Crystal, Symmetry, Method, Result
rhombohedral ScZr3F15, R-3c, r²SCAN, number of electrons in occupied 3d states per Sc atom 1.0; centre of gravity of the occupied Sc 3d states with respect to the top of the valence band -2.11 eV; number of electrons in occupied 4d states per Zr atom 1.4; centre of gravity of the occupied Zr 4d states with respect to the top of the valence band -3.26 eV; number of electrons in occupied 2p states per F atom 5.5; centre of gravity of the occupied F 2p states with respect to the top of the valence band -1.71 eV
monoclinic La3PTe2, C2/c, r2SCAN+rVV10, L* 53; colour parameter a* -7; CIELAB b* -8; chroma in the CIE L*a*b* colour space 11
BaCaCr2O8, P-3m1, r2SCAN + spin-orbit coupling, magnitude of the valence-band spin splitting 0.00 meV; valence-band spin-splitting coefficient α 0.00 eV Å; spin-orbit-induced spin splitting in the conduction band 0.00 meV; conduction band spin splitting parameter α_c 0.00 eV Å
rhombohedral PuZrF6, R-3m, r2SCAN+U, net spin moment 0.75 μ_B/atom